{"formula": "ordered Na0.25Li0.75HSe", "sg": "P2", "xc": "PET-OMAD-S (machine-learned potential)", "cell volume per atom [A^3/atom]": 19.0}
{"formula": "Ba4RhAg3", "sg": "R-3m", "xc": "DFT (r2SCAN)", "density of states N(E) averaged over approximately EF ± 0.2 eV [states/eV per atom]": 0.569, "polycrystalline shear modulus in the Voigt-Reuss-Hill approximation [GPa]": 9.99, "Young's modulus (Voigt–Reuss–Hill average) [GPa]": 26.93, "elastic constant C11 [GPa]": 39.97, "elastic constant C12 [GPa]": 25.84, "elastic constant C13 [GPa]": 20.98}
{"formula": "TaWRhNi5", "sg": "Amm2", "xc": "DFT (r2SCAN)", "cell volume per atom [A^3/atom]": 12.3}
{"formula": "NbRuCu", "sg": "I4mm", "xc": "DFT (r2SCAN)", "density of states N(E) averaged over approximately EF ± 0.2 eV [states/eV per atom]": 0.629, "mean Fermi velocity ⟨vF⟩ [10⁵ m/s]": 2.089, "polycrystalline shear modulus in the Voigt-Reuss-Hill approximation [GPa]": 67.46, "Young's modulus (Voigt–Reuss–Hill average) [GPa]": 183.3, "elastic constant C11 [GPa]": 264.4, "elastic constant C12 [GPa]": 225.6}